Calculated properties

compound, space group, functional, mean distance from Cr to its 3 nearest neighbours [Å]
monoclinic C4Cr2Nb5Ti, Pm, PBEsol, 1.987